Computed values

## gallium(III) arsenide, gallium–nitrogen complex (Ga(As)–N(As)), charge -1, spin 1/2, about C1 symmetry, nucleus: Ga with 3 As at 2.44 to 2.48 Å and 1 Ga at 2.50 Å, 2.5 Å from the atom with the most spin
r2SCAN on HSE06 geometries results
remark: the isotropic part lacks core polarization; in a test radical the isotropic part was over 25% off the all-electron value
isotropic hf interaction constant a of ⁶⁹Ga: 411 MHz
⁶⁹Ga anisotropic hyperfine parameter b (A∥ = a + 2b): 55.7 MHz

## zinc-blende GaP (F-43m), Ga on P's site, charge -1, spin 1/2, about Cs symmetry, nucleus: Ga with 4 P at 2.36 Å, 6.01 Å from the atom with the most spin, mean of 2 alike
DD-PBE0 on HSE06 geometries results
remark: the isotropic part lacks core polarization
isotropic hf interaction constant a of ⁶⁹Ga: 47.6 MHz
⁶⁹Ga anisotropic hyperfine parameter b (A∥ = a + 2b): 5.61 MHz

## monoclinic gallium(III) oxide, calcium–vacancy complex (Ca(Ga)–V(O)), charge +2, spin 1/2, on the Ga site with 4 O at a mean 1.84 Å and the O site with 3 Ga at a mean 1.91 Å, about C1 symmetry, nucleus: Ga with 4 O at 1.81 to 1.90 Å, 1.9 Å from the atom with the most spin
DD-PBE0 on HSE06 geometries results
remark: the isotropic part lacks core polarization
isotropic hf interaction constant a of ⁶⁹Ga: -72.6 MHz
⁶⁹Ga anisotropic hyperfine parameter b (A∥ = a + 2b): -1.24 MHz

## gallium(III) nitride, boron–manganese complex (B(Ga)–Mn(Ga)), charge +2, spin 1, about Cs symmetry, nucleus: Ga with 4 N at 1.93 to 2.02 Å, 3.2 Å from the atom with the most spin, mean of 2 alike
r2SCAN on HSE06 geometries results
remark: the isotropic part lacks core polarization; in a test radical the isotropic part was over 25% off the all-electron value
isotropic hf interaction constant a of ⁶⁹Ga: 21.6 MHz
⁶⁹Ga anisotropic hyperfine parameter b (A∥ = a + 2b): 1.70 MHz